Simulation summary

Task: estimate the HSE06 result for interstitial H near the interface of monoclinic HfO2(001) on amorphous SiO2 (0.5 Å into the amorphous SiO2 from interface 1, bonded to 1 O at charge +1, bonded to 2 Hf at charge -1) (remark: one site in one model; a metastable level; the H stays a proton, with its electrons on the stack's own atoms; its depth differs with its charge; this method missed its lab check).
Answer: Fermi level above the monoclinic HfO₂ VBM at which charge states 0 and -1 have equal formation energy 3.22 eV, ε(0/-1) below the conduction band minimum of monoclinic HfO₂ 2.46 eV, Et − Ev (0/-1), a-SiO₂ 3.76 eV and thermodynamic transition level (0/-1), energy below the conduction band minimum of amorphous SiO₂ 3.71 eV